{"formula": "CaRhNiSi2", "sg": "I-4m2, #119", "case": "+1.2% [110] uniaxial strain", "xc": "SevenNet-l3i5 (machine-learned potential)", "remark": "without LO-TO splitting", "highest-frequency Γ mode without LO–TO splitting [cm^-1]": 347}
{"formula": "RhIn2", "sg": "Fm-3m, #225", "case": "keeping the AuIn2 lattice", "xc": "rSCAN", "mean density of states in a window of roughly ±0.2 eV centred on EF [states/eV per atom]": 0.560, "average electron speed at the Fermi level [10⁵ m/s]": 7.982}